Computed values

ScHf4Ir2Cu3Sn2Ge3 (C2) by HSE => theoretical E_gap 0.31 eV
monoclinic LiNb2S4 (C2/m) by r2SCAN+rVV10 => G 40 GPa, E-modulus 98 GPa
RbGdTiO4 (P-421m) by r²SCAN => crystallographic density Dx 5.87 g cm⁻³, E_compound − E_competing phases 0 meV atom⁻¹, E_coh 6.19 eV atom⁻¹
Mg3HgTe4 (P-43m) by the study of doping limits (r2SCAN+rVV10, against HSE06's band edges) => upper limit of the Fermi level under n-type doping, measured down from the CBM 0.03 eV, p-type pinning energy relative to the VBM 0.36 eV